Simulation summary

[r2SCAN+D3(BJ)] NbNO2F6 [C2/m], under 1.5 GPa: density = 3.394 g/cm³, shortest bond length from F to its first coordination sphere = 1.894 Å